Computed values

We ran optB88-vdW on ordered W0.5Mo0.5Se0.75Te1.25 (Pm) (+0.5% axial strain in the [010] direction) and found that its density of states N(E) averaged over approximately EF ± 0.4 eV is 0.336 states/eV per atom.

When ReMoS3Se (Pm) is calculated with DFT-PBE, the density of states N(E) averaged over approximately EF ± 0.4 eV is 0.412 states/eV per atom.

We ran DFT-r2SCAN on CuCo2S4 (Fd-3m) and found that its density of states N(E) averaged over approximately EF ± 0.4 eV is 0.430 states/eV per atom.

When ordered LaPd2Ga1.5Al1.5 (P6/mmm) (biaxially strained by +2% in the (10-10) plane) is calculated with DFT-PBEsol, the density of states N(E) averaged over approximately EF ± 0.4 eV is 0.431 states/eV per atom and the avg. in-plane stress (+ = tension) is 3.844 GPa.

When Sn6Cu5Au (C2/m) ((010)-plane biaxial strain: +3%, cell clamped out of plane) is calculated with DFT-PBE, the density of states N(E) averaged over approximately EF ± 0.4 eV is 0.408 states/eV per atom, the strain energy is 16.87 meV atom⁻¹ and the avg. in-plane stress (+ = tension) is 4.330 GPa.

We ran DFT-PBEsol on Al2Ga4N3As3 (P3m1) (biaxially strained by -2% in the (0001) plane) and found that its density of states N(E) averaged over approximately EF ± 0.4 eV is 0.122 states/eV per atom, its strain energy is 7.389 meV atom⁻¹ and its avg. in-plane stress (+ = tension) is -3.506 GPa.

We ran SCAN on Zn2VSc (P4/mmm) (spin polarisation off) and found that its density of states N(E) averaged over approximately EF ± 0.4 eV is 0.744 states/eV per atom and its relative energy vs. FM start is 346.9 meV per V atom.

We ran DFT-PBEsol on Sn3Cu2Ni6Pd (P-3m1) and found that its density of states N(E) averaged over approximately EF ± 0.4 eV is 0.564 states/eV per atom.

We ran LAK on ordered Sn0.25Si1.75GeC (P3m1) and found that its density of states N(E) averaged over approximately EF ± 0.4 eV is 0.241 states/eV per atom.

We ran DFT-PBE on Mo3O (P-31c) and found that its density of states N(E) averaged over approximately EF ± 0.4 eV is 0.795 states/eV per atom.

When AlCuNi2 (P3m1) is calculated with DFT-PBE, the density of states N(E) averaged over approximately EF ± 0.4 eV is 0.600 states/eV per atom.

When Ni6HfGe3Si3 (P-6m2) is calculated with DFT-r2SCAN, the density of states N(E) averaged over approximately EF ± 0.4 eV is 0.526 states/eV per atom.

When NbTi2MoS8 (P-6m2) is calculated with GFN1-xTB (tight binding), the density of states N(E) averaged over approximately EF ± 0.4 eV is 0.638 states/eV per atom.

When Ta5N6 (P63/mcm) (+1.6% uniaxial strain along [11-20]) is calculated with RPBE (remark: doubtful), the density of states N(E) averaged over approximately EF ± 0.4 eV is 0.278 states/eV per atom.

When ordered Ta0.5Nb0.5Co2 (R-3m) (-1% axial strain in the [1-100] direction) is calculated with DFT-PBEsol, the density of states N(E) averaged over approximately EF ± 0.4 eV is 1.452 states/eV per atom, the spin polarisation of the electronic states near the Fermi level is -2.33 %, the highest spin moment of any atom is 0.124 μB, the strain energy is 1.456 meV atom⁻¹ and the stress along the uniaxial loading direction (positive for tension) is -3.663 GPa.

When Hf2TiNbN4 (Pmn21) (-2% biaxial strain in the (001) plane) is calculated with DFT-PBE, the density of states N(E) averaged over approximately EF ± 0.4 eV is 0.344 states/eV per atom, the strain energy is 17.43 meV atom⁻¹ and the avg. in-plane stress (+ = tension) is -12.89 GPa.

We ran DFT-PBEsol on PbSiCSn (P3m1) and found that its density of states N(E) averaged over approximately EF ± 0.4 eV is 0.342 states/eV per atom.

When L10 PtNi (P4/mmm) (collinear AFM, moments changing sign from one (110) plane to the next) is calculated with DFT-PBEsol (remark: doubtful), the density of states N(E) averaged over approximately EF ± 0.4 eV is 1.728 states/eV per atom.

We ran DFT-r2SCAN on Ni7Fe3Mn2 (Fmmm) (biaxially strained by -1% in the (001) plane) and found that its density of states N(E) averaged over approximately EF ± 0.4 eV is 0.632 states/eV per atom, its spin polarisation of the electronic states near the Fermi level is -49.73 % and its highest spin moment of any atom is 3.327 μB.

When Al13Os4 (C2/m) (+1.5% uniaxial strain along [100]) is calculated with SCAN, the density of states N(E) averaged over approximately EF ± 0.4 eV is 0.232 states/eV per atom, the strain energy is 2.488 meV atom⁻¹ and the stress along the uniaxial loading direction (positive for tension) is 3.467 GPa.

When Al3Cu3AgPt5 (P2/m) (biaxially strained by -1% in the (100) plane) is calculated with RPBE, the density of states N(E) averaged over approximately EF ± 0.4 eV is 0.216 states/eV per atom.

When CoCu (P-3m1) (with the lattice vectors of RhCo) is calculated with DFT-PBEsol, the density of states N(E) averaged over approximately EF ± 0.4 eV is 0.750 states/eV per atom and the highest spin moment of any atom is 1.718 μB.

When δ-MoN (P63mc) (biaxially strained by -2% in the (0001) plane) is calculated with PBE+rVV10L, the density of states N(E) averaged over approximately EF ± 0.4 eV is 0.429 states/eV per atom.

We ran DFT-r2SCAN on γ-Co2SiO4 (biaxially strained by +2.4% in the (110) plane) (remark: doubtful: the run may have ended in a false, metastable or unconverged electronic or spin state) and found that its density of states N(E) averaged over approximately EF ± 0.4 eV is 0.529 states/eV per atom, its spin polarisation of the electronic states near the Fermi level is -99.87 % and its highest spin moment of any atom is 2.702 μB. In experiments on unstrained Co2SiO4 (Pnma), the ordered moment is 3.35 μB (single crystal, for Co, Co2 site (4c), neutron diffraction).